First-principles data

We ran r2SCAN on r2SCAN+rVV10 geometries on the adsorbed product of the step O-HfCl3* + tBuOH → O-HfCl2(OtBu)* + HCl (earlier: HfCl4 binds at O-H and loses Cl as HCl) on OH-terminated α-cristobalite SiO2(101) bearing 4.9 single Si–OH groups per square nanometer (adsorbed at an areal density of 0.61/nm²) (remark: the product may have lower forms) and found that its ΔE_vac relative to the adsorbate-free surface is 0.08 eV.